First-principles data

Q: What does r2SCAN give for monoclinic Sr3Al2Si2 (space group No. 12)?
A: The length of lattice vector a is 6.418 angstrom, the unit-cell edge length b is 19.19 angstrom and the c lattice constant is 4.205 angstrom.